Relaxed structures from a DFT study of these cases:
- Fe on Ga's site with added H near the interface of Al2O3 on GaN(0001)
- Fe on Ga's site near the interface of Al2O3 on GaN(0001)

They can include metastable forms and reference structures, such as a clean host or a free molecule. Learned potentials proposed many of the starting structures, and made any amorphous part.

A periodic cell (Al52FeGa74H4N75O79, charge -4, net moment 1 μB), relaxed in r2SCAN:
285
Lattice="11.4785 0 0 -0.4415 11.47 0 -0.3313 -0.3754 23.6772" pbc="T T T"
N 7.864 5.501 0.018
N 0.797 10.091 0.016
N 8.739 2.462 0.092
N 2.527 4.011 0.068
N 10.956 4.794 0.113
N 6.963 8.557 0.134
N 6.542 0.178 0.212
N 0.336 1.696 0.173
N 4.753 6.268 0.152
N 1.688 7.064 0.235
N 3.91 9.369 0.179
N 10.047 7.838 0.272
N 9.157 10.894 0.269
Ga 5.162 1.49 0.665
Ga 2.159 2.196 0.693
Ga 7.355 3.744 0.672
Ga 4.314 4.471 0.746
Ga 2.545 10.632 0.741
Ga 8.299 0.738 0.844
Ga 10.474 3.014 0.762
Ga 1.227 5.248 0.8
Ga 9.577 6.011 0.799
Ga 6.558 6.754 0.769
Ga 3.483 7.575 0.811
Ga 0.346 8.362 0.823
Ga 5.674 9.835 0.823
Ga 10.971 11.345 0.789
Ga 8.686 9.088 0.878
N 5.186 1.45 2.644
N 2.11 2.21 2.653
N 10.496 2.981 2.706
N 7.393 3.737 2.663
N 4.306 4.496 2.7
N 1.225 5.27 2.732
N 9.609 6.023 2.741
N 6.529 6.794 2.722
N 3.437 7.566 2.738
N 5.651 9.862 2.75
N 2.539 10.628 2.694
N 10.951 11.381 2.724
N 8.284 0.7 2.764
N 0.352 8.336 2.75
N 8.72 9.096 2.792
Ga 3.431 0.945 3.337
Ga 5.638 3.22 3.336
Ga 6.504 0.193 3.372
Ga 0.352 1.706 3.353
Ga 8.723 2.49 3.375
Ga 2.547 3.981 3.361
Ga 10.938 4.756 3.389
Ga 7.839 5.505 3.366
Ga 4.76 6.279 3.362
Ga 1.671 7.052 3.394
Ga 10.058 7.811 3.394
Ga 6.956 8.576 3.41
Ga 3.869 9.362 3.37
Ga 0.793 10.118 3.408
Ga 9.175 10.89 3.396
N 6.509 0.184 5.315
N 3.423 0.948 5.278
N 0.346 1.708 5.293
N 8.735 2.471 5.325
N 5.641 3.227 5.29
N 2.54 3.988 5.31
N 10.938 4.757 5.332
N 7.845 5.518 5.312
N 4.758 6.29 5.309
N 1.665 7.046 5.324
N 10.055 7.813 5.328
N 6.962 8.59 5.345
N 3.869 9.351 5.303
N 0.779 10.109 5.334
N 9.169 10.882 5.327
Ga 4.312 4.5 5.935
Ga 11.382 -0.075 6.001
Ga 8.282 0.679 5.979
Ga 5.176 1.449 5.961
Ga 2.1 2.2 5.973
Ga 10.507 2.967 5.985
Ga 7.402 3.738 5.964
Ga 1.224 5.269 5.992
Ga 9.61 6.034 5.978
Ga 6.527 6.799 5.959
Ga 3.424 7.572 5.956
Ga 0.342 8.326 6.025
Ga 8.746 9.097 5.982
Ga 5.623 9.871 5.975
Ga 2.546 10.634 5.986
N 11.327 -0.016 7.892
N 8.26 0.671 7.927
N 5.174 1.474 7.904
N 2.093 2.199 7.929
N 10.498 2.979 7.936
N 7.401 3.742 7.914
N 4.312 4.515 7.88
N 9.581 6.014 7.92
N 6.533 6.817 7.901
N 3.42 7.574 7.899
N 0.318 8.215 7.92
N 8.758 9.092 7.925
N 5.637 9.878 7.918
N 2.615 10.662 7.874
N 1.222 5.238 7.95
Ga 8.732 2.448 8.54
Ga 5.626 3.235 8.523
Ga 2.562 3.968 8.539
Ga 4.755 6.312 8.491
Ga 6.98 8.624 8.521
Ga 3.832 9.38 8.535
Ga 6.486 0.209 8.569
Ga 3.409 0.907 8.576
Ga 0.331 1.658 8.606
Ga 10.904 4.76 8.575
Ga 7.834 5.528 8.564
Ga 1.655 7.061 8.575
Ga 10.079 7.792 8.585
Fe 0.768 10.099 8.638
Ga 9.213 10.888 8.571
N 4.771 6.327 10.418
N 6.456 0.262 10.54
N 8.726 2.447 10.489
N 5.616 3.247 10.467
N 2.597 3.964 10.508
N 7.8 5.528 10.535
N 6.982 8.668 10.46
N 3.851 9.369 10.487
N 9.197 10.887 10.531
N 3.388 0.912 10.552
N 0.321 1.624 10.613
N 10.87 4.735 10.561
N 1.69 7.008 10.574
N 10.054 7.741 10.552
N 0.785 9.988 10.71
Ga 1.217 5.204 11.005
Ga 10.471 2.919 11.132
Ga 7.386 3.715 11.055
Ga 4.361 4.568 11.071
Ga 6.501 6.873 11.066
Ga 3.466 7.589 11.093
Ga 8.777 9.107 11.083
Ga 5.614 9.921 11.059
Ga 8.269 0.661 11.176
Ga 5.092 1.53 11.208
Ga 2.091 2.193 11.157
Ga 2.5 10.585 11.194
Ga 9.533 6.013 11.276
Ga 0.337 8.235 11.263
Ga -0.508 11.246 11.284
H 8.286 0.622 12.714
O 6.572 7.382 12.843
O 7.308 3.351 12.894
O 4.805 4.823 12.914
O 1.119 5 12.856
O 3.871 7.504 12.909
O 9.059 8.973 12.936
O 5.336 9.977 12.893
O 4.643 2.056 13.024
O 1.828 2.402 13.011
O 10.41 2.983 13.103
O 2.568 10.85 13.12
O 9 6.129 13.161
O 0.193 7.842 13.221
O -0.301 10.743 13.157
Al 8.132 7.675 13.655
Al 5.618 3.378 13.76
Al 0.558 3.53 13.775
Al 5.289 8.362 13.803
Al 8.749 2.9 13.88
Al 4.01 6.059 13.936
Al 0.824 6.36 13.936
Al 4.163 10.852 13.953
Al 10.568 9.207 14.056
Al 1.132 11.149 14.286
Al 2.998 2.38 14.369
O 8.664 1.335 14.764
O -0.306 5.253 14.849
O 2.409 6.208 14.784
Al 9.33 5.74 14.918
O 6.961 8.611 14.867
O 5.55 0.463 14.983
O 4.135 3.685 15
O 4.253 9.398 14.994
O 5.075 6.849 15.079
O 9.621 7.628 15.128
O 0.45 0.797 15.176
O 3.082 0.778 15.229
O 6.636 2.977 15.247
O 8.962 4.017 15.189
O 9.451 10.244 15.243
Al 10.179 0.501 15.341
O 1.43 3.143 15.327
O 0.74 9.655 15.252
Al 7.029 1.171 15.578
O 7.515 5.931 15.688
Al 7.966 9.631 15.944
Al 6.494 7.314 16.133
Al 7.457 4.214 16.305
Al 4.499 0.852 16.483
Al 2.402 6.492 16.526
O 7.241 11.079 16.548
Al 0.682 1.987 16.591
Al -0.169 5.064 16.632
Al 4.342 3.983 16.73
Al 4.063 9.153 16.68
O 10.359 1.433 16.823
O 2.575 8.216 16.87
Al 0.982 9.136 16.896
O 9.721 5.828 16.974
O 0.744 6.468 16.973
Al 9.617 7.616 17.023
O 7.966 8.278 17.104
O 6.15 1.43 17.197
O 3.837 2.385 17.285
O 5.924 4.519 17.392
O 3.239 5.234 17.431
O 5.327 8.056 17.358
O 10.777 8.902 17.44
O -0.009 3.543 17.488
O 3.982 10.761 17.453
O 8.514 3.81 17.777
Al 9.595 2.459 17.994
Al 7.157 0.365 18.064
O 1.526 1.404 18.108
O 1.568 9.879 18.476
O 8.51 1.191 18.724
Al 9.062 5.36 18.693
Al 3.304 2.329 18.964
O 9.701 7.237 19.009
Al 5.075 7.681 19.071
Al 10.268 9.301 19.123
Al 1.534 -0.004 19.205
Al 5.896 4.642 19.218
O 5.914 10.804 19.246
O 2.135 3.688 19.327
O 8.679 10.13 19.328
O -0.628 11.024 19.297
Al 0.317 3.474 19.373
O 10.719 4.967 19.42
Al 2.935 5.326 19.375
O 4.654 6.018 19.428
O 3.754 8.825 19.405
Al 4.097 10.666 19.354
O 10.574 2.2 19.489
O 1.694 6.652 19.478
O 3.407 0.614 19.589
Al 1.953 8.458 19.645
Al 9.865 0.508 19.663
O 4.805 3.277 19.673
O 7.543 5.216 19.701
Al -0.181 6.67 19.8
O 6.508 8.1 19.928
Al 7.119 9.692 19.857
O 0.129 8.507 20.064
O 1.588 -0.274 21.119
O 6.738 2.099 21.313
O 0.539 3.638 21.292
O 3.053 5.128 21.293
O 3.985 10.628 21.309
O 9.312 0.634 21.387
O 3.398 2.29 21.535
O 5.812 4.779 21.506
O 10.788 6.319 21.537
O 2.052 8.667 21.459
Al 5.241 2.941 21.558
O 8.97 3.862 21.562
O 7.246 9.765 21.622
Al 3.167 0.465 21.676
Al 7.61 5.139 21.655
O 8.026 6.929 21.709
O 4.83 7.649 21.721
O 10.023 9.268 21.703
Al 0.481 9.6 21.762
Al 8.349 2.141 21.89
Al 2.233 3.644 21.87
Al 10.612 4.524 21.921
Al 6.635 8.075 21.888
Al 4.482 5.9 21.976
Al 3.672 9.014 22.014
Al 9.636 7.53 22.129
Al 8.77 10.487 22.136
H -0.017 1.298 22.828
H 6.246 -0.229 22.869
H 1.352 6.712 22.892
N 3.097 0.512 23.631
N 5.262 2.872 23.621

A periodic cell (Al52FeGa74H4N75O79, charge -3), relaxed in r2SCAN:
285
Lattice="11.4785 0 0 -0.4415 11.47 0 -0.3313 -0.3754 23.6772" pbc="T T T"
N 7.865 5.502 0.016
N 0.796 10.093 0.017
N 8.742 2.462 0.094
N 2.527 4.01 0.071
N 10.957 4.792 0.116
N 6.964 8.56 0.137
N 6.543 0.178 0.219
N 0.338 1.694 0.177
N 4.752 6.27 0.154
N 1.687 7.067 0.239
N 3.91 9.372 0.182
N 10.049 7.84 0.276
N 9.16 10.896 0.272
Ga 5.161 1.491 0.671
Ga 2.16 2.196 0.703
Ga 7.356 3.744 0.673
Ga 4.315 4.472 0.749
Ga 2.544 10.633 0.748
Ga 10.476 3.013 0.77
Ga 1.228 5.249 0.804
Ga 9.577 6.011 0.802
Ga 6.559 6.755 0.772
Ga 3.483 7.578 0.819
Ga 0.346 8.365 0.832
Ga 5.672 9.836 0.831
Ga 10.973 11.344 0.8
Ga 8.302 0.738 0.852
Ga 8.686 9.091 0.885
N 5.184 1.45 2.653
N 2.111 2.209 2.665
N 10.498 2.979 2.715
N 7.393 3.736 2.664
N 4.307 4.498 2.704
N 1.225 5.27 2.737
N 9.607 6.022 2.744
N 6.53 6.795 2.725
N 3.437 7.571 2.75
N 2.536 10.629 2.705
N 10.953 11.38 2.737
N 8.287 0.699 2.773
N 0.351 8.338 2.762
N 8.72 9.1 2.802
N 5.646 9.863 2.761
Ga 3.431 0.943 3.349
Ga 5.638 3.221 3.338
Ga 6.505 0.194 3.377
Ga 0.353 1.704 3.366
Ga 8.724 2.491 3.379
Ga 2.548 3.982 3.365
Ga 10.939 4.756 3.392
Ga 7.837 5.504 3.367
Ga 4.761 6.28 3.365
Ga 1.672 7.05 3.396
Ga 10.054 7.809 3.395
Ga 6.954 8.577 3.415
Ga 3.865 9.366 3.385
Ga 0.793 10.118 3.421
Ga 9.18 10.893 3.412
N 6.514 0.186 5.324
N 3.423 0.943 5.3
N 0.346 1.702 5.315
N 8.734 2.472 5.333
N 5.64 3.228 5.296
N 2.541 3.989 5.319
N 10.938 4.755 5.342
N 7.839 5.517 5.317
N 4.755 6.295 5.316
N 1.664 7.039 5.334
N 10.046 7.806 5.336
N 3.86 9.363 5.33
N 6.96 8.594 5.354
N 0.777 10.1 5.364
N 9.183 10.887 5.354
Ga 4.312 4.504 5.937
Ga -0.086 -0.073 6.027
Ga 8.284 0.682 5.982
Ga 5.18 1.452 5.964
Ga 2.103 2.205 5.982
Ga 10.505 2.968 5.99
Ga 7.399 3.738 5.967
Ga 1.222 5.262 5.999
Ga 9.602 6.025 5.98
Ga 6.525 6.801 5.962
Ga 3.423 7.574 5.962
Ga 0.331 8.298 5.999
Ga 8.742 9.097 5.988
Ga 5.624 9.876 5.979
Ga 2.536 10.642 6.011
N 8.284 0.667 7.937
N 5.175 1.466 7.91
N 2.098 2.213 7.94
N 10.504 2.972 7.948
N 7.398 3.736 7.921
N 4.315 4.52 7.886
N 9.571 6.005 7.928
N 6.531 6.823 7.909
N 3.414 7.578 7.909
N 0.295 8.153 7.927
N 8.751 9.095 7.937
N 5.611 9.892 7.928
N 2.52 10.673 7.939
N -0.064 -0.056 7.959
N 1.22 5.237 7.967
Ga 8.735 2.451 8.548
Ga 5.624 3.233 8.525
Ga 2.57 3.977 8.546
Ga 4.756 6.316 8.494
Ga 6.963 8.633 8.524
Ga 3.809 9.389 8.544
Fe 0.743 9.929 8.493
Ga 6.497 0.212 8.577
Ga 3.405 0.927 8.584
Ga 0.349 1.667 8.617
Ga 10.898 4.758 8.58
Ga 7.821 5.523 8.567
Ga 1.673 7.038 8.596
Ga 10.036 7.773 8.603
Ga 9.23 10.885 8.578
N 4.768 6.331 10.422
N 6.459 0.268 10.547
N 8.728 2.454 10.497
N 5.614 3.251 10.47
N 2.596 3.976 10.514
N 7.797 5.531 10.54
N 6.973 8.674 10.464
N 3.842 9.375 10.492
N 0.782 10.011 10.523
N 9.198 10.889 10.532
N 3.39 0.929 10.552
N 0.327 1.64 10.619
N 10.865 4.744 10.571
N 1.689 7.015 10.585
N 10.045 7.744 10.559
Ga 1.214 5.209 11.01
Ga 10.471 2.925 11.137
Ga 7.382 3.717 11.057
Ga 4.362 4.572 11.074
Ga 6.497 6.877 11.069
Ga 3.47 7.594 11.097
Ga 8.764 9.114 11.088
Ga 5.608 9.929 11.067
Ga 8.272 0.666 11.183
Ga 5.097 1.534 11.21
Ga 2.097 2.206 11.164
Ga 0.334 8.26 11.22
Ga 2.488 10.602 11.156
Ga -0.497 11.252 11.235
Ga 9.525 6.017 11.279
H 8.304 0.625 12.72
O 6.565 7.381 12.846
O 7.306 3.355 12.894
O 4.795 4.822 12.917
O 1.119 5.001 12.854
O 3.865 7.511 12.91
O 9.054 8.964 12.931
O 5.324 9.989 12.896
O 4.648 2.047 13.021
O 1.832 2.412 13.011
O 10.41 2.993 13.101
O -0.257 10.688 13.08
O 2.553 10.832 13.081
O 9.008 6.127 13.155
O 0.203 7.841 13.177
Al 8.125 7.67 13.655
Al 5.615 3.375 13.763
Al 0.558 3.534 13.778
Al 5.283 8.376 13.806
Al 8.747 2.905 13.88
Al 4.011 6.067 13.935
Al 0.826 6.366 13.925
Al 10.569 9.193 14.038
Al 4.141 10.869 13.954
Al 1.126 11.131 14.257
Al 2.995 2.373 14.372
O 8.664 1.341 14.762
O -0.298 5.254 14.845
O 2.407 6.212 14.777
Al 9.336 5.741 14.917
O 6.96 8.617 14.862
O 5.555 0.464 14.982
O 4.134 3.673 14.999
O 4.24 9.408 14.991
O 0.437 0.786 15.134
O 5.071 6.856 15.08
O 9.635 7.628 15.117
O 3.093 0.748 15.197
O 6.639 2.981 15.246
O 8.966 4.02 15.187
O 0.73 9.641 15.232
O 9.452 10.246 15.212
Al 10.168 0.501 15.341
O 1.431 3.128 15.325
Al 7.031 1.173 15.578
O 7.517 5.937 15.675
Al 7.972 9.634 15.932
Al 6.495 7.32 16.13
Al 7.461 4.218 16.302
Al 4.508 0.846 16.482
Al 2.403 6.492 16.521
O 7.258 11.085 16.545
Al 0.68 1.976 16.58
Al -0.17 5.067 16.632
Al 4.346 3.979 16.728
Al 4.063 9.154 16.678
O 10.367 1.428 16.817
O 2.575 8.217 16.86
Al 0.979 9.131 16.885
O 9.719 5.831 16.965
O 0.742 6.477 16.961
Al 9.622 7.618 17.02
O 7.971 8.28 17.09
O 6.156 1.428 17.197
O 3.838 2.376 17.276
O 5.927 4.523 17.388
O 3.238 5.23 17.422
O 5.33 8.059 17.356
O 10.774 8.91 17.432
O -0.011 3.541 17.479
O 3.985 10.76 17.453
O 8.52 3.811 17.772
Al 9.606 2.462 17.989
Al 7.167 0.365 18.063
O 1.526 1.387 18.085
O 1.564 9.873 18.466
O 8.52 1.194 18.721
Al 9.065 5.361 18.69
Al 3.315 2.328 18.962
O 9.704 7.238 18.999
Al 5.076 7.684 19.07
Al 10.27 9.304 19.119
Al 1.537 -0.008 19.195
Al 5.897 4.645 19.218
O 5.918 10.806 19.244
O 2.138 3.682 19.317
O 8.68 10.131 19.326
O -0.626 11.024 19.298
Al 0.32 3.48 19.37
O 10.725 4.972 19.408
Al 2.936 5.323 19.372
O 4.653 6.02 19.419
O 3.753 8.826 19.401
Al 4.1 10.667 19.354
O 10.585 2.199 19.485
O 1.694 6.651 19.471
O 3.405 0.613 19.584
Al 1.953 8.458 19.641
Al 9.869 0.51 19.663
O 4.807 3.278 19.667
O 7.547 5.219 19.695
Al -0.182 6.672 19.799
O 6.508 8.101 19.928
Al 7.121 9.693 19.858
O 0.128 8.507 20.061
O 1.587 -0.272 21.117
O 6.741 2.102 21.311
O 0.543 3.644 21.288
O 3.055 5.128 21.288
O 3.984 10.629 21.308
O 9.319 0.634 21.388
O 3.397 2.29 21.531
O 5.813 4.783 21.5
O 10.784 6.319 21.534
O 2.051 8.668 21.456
Al 5.243 2.942 21.559
O 8.974 3.863 21.559
O 7.249 9.766 21.623
Al 3.166 0.464 21.679
Al 7.612 5.14 21.654
O 8.027 6.931 21.708
O 4.829 7.651 21.72
O 10.026 9.27 21.705
Al 0.483 9.602 21.762
Al 8.351 2.141 21.891
Al 2.235 3.645 21.874
Al 10.615 4.524 21.925
Al 6.636 8.077 21.89
Al 4.481 5.901 21.978
Al 3.671 9.015 22.016
Al 9.636 7.532 22.132
Al 8.771 10.488 22.139
H -0.014 1.295 22.832
H 6.248 -0.228 22.875
H 1.353 6.717 22.896
N 3.096 0.513 23.635
N 5.262 2.872 23.62

A periodic cell (Al52FeGa74H4N75O79, charge -2, net moment 1 μB), relaxed in r2SCAN:
285
Lattice="11.4785 0 0 -0.4415 11.47 0 -0.3313 -0.3754 23.6772" pbc="T T T"
N 7.864 5.503 0.024
N 0.794 10.092 0.019
N 8.741 2.462 0.097
N 2.526 4.011 0.072
N 10.956 4.792 0.115
N 6.963 8.558 0.138
N 6.54 0.178 0.217
N 0.337 1.694 0.175
N 4.75 6.27 0.159
N 1.686 7.067 0.239
N 3.908 9.37 0.182
N 10.047 7.838 0.278
N 9.156 10.893 0.274
Ga 5.161 1.49 0.67
Ga 2.159 2.198 0.699
Ga 7.356 3.744 0.673
Ga 2.544 10.633 0.742
Ga 8.3 0.738 0.847
Ga 10.476 3.014 0.766
Ga 4.313 4.474 0.751
Ga 1.226 5.25 0.803
Ga 9.578 6.01 0.803
Ga 6.557 6.755 0.772
Ga 3.482 7.578 0.818
Ga 0.345 8.363 0.829
Ga 5.672 9.835 0.826
Ga 10.969 11.344 0.793
Ga 8.685 9.087 0.882
N 5.186 1.451 2.651
N 2.113 2.211 2.659
N 10.5 2.981 2.71
N 7.395 3.737 2.665
N 4.308 4.497 2.706
N 1.228 5.272 2.738
N 9.612 6.023 2.745
N 6.53 6.794 2.725
N 3.437 7.569 2.748
N 2.54 10.63 2.697
N 10.954 11.382 2.728
N 8.286 0.7 2.767
N 0.354 8.337 2.756
N 8.722 9.095 2.797
N 5.65 9.862 2.755
Ga 3.432 0.944 3.341
Ga 5.64 3.221 3.336
Ga 6.506 0.193 3.371
Ga 0.355 1.706 3.354
Ga 8.727 2.491 3.372
Ga 2.548 3.983 3.363
Ga 10.942 4.757 3.391
Ga 7.841 5.505 3.364
Ga 4.762 6.281 3.363
Ga 1.672 7.053 3.4
Ga 10.061 7.811 3.395
Ga 6.957 8.575 3.41
Ga 3.868 9.365 3.375
Ga 0.796 10.118 3.406
Ga 9.178 10.89 3.394
N 6.515 0.186 5.316
N 3.426 0.946 5.289
N 0.35 1.707 5.3
N 8.741 2.473 5.324
N 5.645 3.229 5.292
N 2.542 3.991 5.317
N 10.943 4.756 5.339
N 7.849 5.52 5.312
N 4.758 6.295 5.312
N 1.664 7.049 5.339
N 10.061 7.813 5.334
N 6.965 8.591 5.347
N 3.867 9.359 5.316
N 0.783 10.111 5.337
N 9.176 10.883 5.33
Ga 4.315 4.504 5.932
Ga 11.387 -0.074 5.986
Ga 8.289 0.682 5.967
Ga 5.182 1.451 5.956
Ga 2.106 2.204 5.974
Ga 10.512 2.967 5.983
Ga 7.407 3.74 5.957
Ga 1.226 5.27 5.996
Ga 9.613 6.033 5.974
Ga 6.53 6.799 5.956
Ga 3.427 7.575 5.96
Ga 0.343 8.332 6.021
Ga 8.748 9.096 5.978
Ga 5.628 9.873 5.968
Ga 2.542 10.637 5.994
N -0.11 -0.045 7.898
N 8.283 0.672 7.918
N 5.18 1.465 7.9
N 2.103 2.206 7.934
N 10.516 2.967 7.942
N 7.413 3.742 7.906
N 4.316 4.517 7.877
N 9.596 6.018 7.922
N 6.539 6.816 7.9
N 3.424 7.579 7.908
N 0.33 8.272 7.941
N 8.764 9.091 7.925
N 5.634 9.88 7.914
N 2.567 10.658 7.907
N 1.223 5.254 7.966
Ga 8.74 2.451 8.536
Ga 5.636 3.237 8.508
Ga 2.571 3.976 8.543
Ga 4.762 6.31 8.49
Ga 6.981 8.621 8.514
Ga 3.838 9.385 8.539
Ga 6.506 0.205 8.554
Ga 3.419 0.919 8.582
Ga 0.351 1.662 8.611
Ga 10.907 4.756 8.576
Ga 7.841 5.528 8.558
Ga 1.661 7.073 8.577
Ga 10.081 7.793 8.584
Ga 9.215 10.884 8.561
Fe 0.753 10.126 8.664
N 5.634 3.253 10.441
N 4.782 6.321 10.418
N 6.49 0.25 10.51
N 8.741 2.45 10.482
N 2.605 3.966 10.513
N 7.814 5.528 10.527
N 6.997 8.663 10.453
N 3.863 9.374 10.49
N 9.227 10.884 10.521
N 3.405 0.919 10.552
N 0.35 1.627 10.627
N 10.877 4.737 10.561
N 1.701 7.015 10.575
N 10.071 7.742 10.551
N 0.824 9.98 10.677
Ga 7.395 3.715 11.049
Ga 1.227 5.208 11
Ga 5.637 9.92 11.05
Ga 10.482 2.918 11.129
Ga 4.376 4.558 11.066
Ga 6.514 6.869 11.063
Ga 3.485 7.589 11.083
Ga 8.787 9.108 11.081
Ga 8.29 0.661 11.167
Ga 5.144 1.519 11.172
Ga 2.123 2.201 11.198
Ga 2.534 10.601 11.215
Ga 9.538 6.014 11.268
Ga 0.346 8.231 11.265
Ga -0.49 11.249 11.291
H 8.319 0.622 12.705
O 1.102 5.023 12.843
O 6.585 7.376 12.838
O 7.319 3.376 12.884
O 4.77 4.781 12.921
O 3.882 7.506 12.896
O 9.074 8.973 12.927
O 5.359 9.985 12.88
O 4.796 1.945 12.957
O 1.837 2.45 13.053
O 10.396 2.996 13.087
O 9.027 6.131 13.143
O -0.27 10.736 13.132
O 2.576 10.861 13.129
O 0.213 7.854 13.201
Al 5.606 3.32 13.74
Al 8.146 7.676 13.652
Al 0.511 3.58 13.781
Al 5.301 8.369 13.798
Al 8.734 2.901 13.878
Al 4.019 6.064 13.919
Al 0.83 6.373 13.937
Al 4.192 10.874 13.928
Al 10.573 9.215 14.06
Al 1.135 11.161 14.305
Al 2.842 2.419 14.531
O 8.643 1.333 14.758
O -0.303 5.242 14.831
O 2.419 6.201 14.768
Al 9.331 5.736 14.911
O 6.966 8.612 14.858
O 5.517 0.466 15.017
O 4.112 3.617 15.006
O 4.262 9.408 14.974
O 5.079 6.846 15.068
O 9.635 7.622 15.114
O 0.412 0.807 15.17
O 6.633 2.979 15.238
O 8.97 4.012 15.188
O 0.724 9.658 15.249
O 9.442 10.243 15.232
O 3.017 0.789 15.27
Al 10.143 0.502 15.354
O 1.349 3.169 15.367
Al 7.008 1.175 15.587
O 7.523 5.934 15.67
Al 7.957 9.635 15.945
Al 6.497 7.313 16.125
Al 7.458 4.216 16.295
Al 4.477 0.85 16.501
Al 2.412 6.49 16.513
Al 0.622 1.969 16.627
Al -0.169 5.049 16.625
O 7.236 11.086 16.553
Al 4.348 3.971 16.732
Al 4.065 9.156 16.66
O 10.318 1.421 16.843
O 0.748 6.46 16.936
O 2.575 8.218 16.851
Al 0.981 9.132 16.896
O 9.726 5.824 16.968
Al 9.62 7.611 17.016
O 7.968 8.272 17.092
O 6.137 1.439 17.208
O 3.817 2.383 17.302
O 5.324 8.055 17.348
O 5.924 4.525 17.383
O 3.239 5.226 17.419
O 10.777 8.896 17.439
O -0.043 3.537 17.506
O 3.969 10.753 17.455
O 8.502 3.815 17.777
Al 9.57 2.46 18.019
Al 7.143 0.369 18.073
O 1.489 1.392 18.114
O 1.56 9.871 18.479
Al 9.061 5.361 18.694
O 8.489 1.192 18.75
Al 3.319 2.337 18.995
O 9.698 7.232 19.007
Al 5.07 7.681 19.063
Al 10.261 9.294 19.122
Al 1.523 -0.011 19.208
Al 5.896 4.647 19.212
O 5.901 10.798 19.247
O 2.13 3.685 19.332
O 8.671 10.124 19.331
O -0.638 11.014 19.311
Al 0.307 3.467 19.383
O 10.711 4.964 19.438
Al 2.928 5.326 19.371
O 4.648 6.017 19.421
O 3.745 8.817 19.411
Al 4.084 10.658 19.353
O 10.559 2.194 19.506
O 1.681 6.649 19.466
O 3.395 0.611 19.59
Al 1.944 8.453 19.649
Al 9.854 0.499 19.67
O 4.813 3.281 19.679
O 7.541 5.218 19.703
Al -0.19 6.668 19.808
O 6.499 8.096 19.929
Al 7.108 9.69 19.858
O 0.12 8.504 20.072
O 1.579 -0.272 21.128
O 6.735 2.096 21.325
O 0.537 3.63 21.301
O 3.048 5.135 21.294
O 3.975 10.626 21.312
O 9.313 0.628 21.399
O 3.394 2.291 21.529
O 5.809 4.783 21.517
O 10.785 6.321 21.547
O 2.043 8.662 21.463
Al 5.244 2.947 21.566
O 8.966 3.862 21.568
O 7.239 9.763 21.624
Al 3.162 0.462 21.677
Al 7.607 5.139 21.656
O 8.023 6.929 21.714
O 4.826 7.649 21.729
O 10.019 9.267 21.714
Al 0.475 9.599 21.762
Al 8.348 2.138 21.892
Al 2.232 3.649 21.872
Al 10.61 4.523 21.919
Al 6.631 8.073 21.888
Al 4.477 5.902 21.981
Al 3.666 9.011 22.013
Al 9.631 7.53 22.135
Al 8.761 10.481 22.14
H -0.015 1.298 22.831
H 6.245 -0.228 22.873
H 1.352 6.716 22.896
N 3.094 0.515 23.636
N 5.259 2.872 23.629
